* CaSn2Bi2 (R-3m): DFT (r2SCAN) formation energy -0.3 eV per atom
* Ni2SnSe3 (P21): DFT (r2SCAN) largest atomic moment 0.91 μB, magnetisation 0.00 T, size of the spin polarisation at Fermi level 0.00 %